At the GFN1-xTB (tight binding) level, NbSSe (space group P-3m1) (P-3m1 order with 10% unlike pairs) shows a cell volume per atom of 17.0 A^3/atom.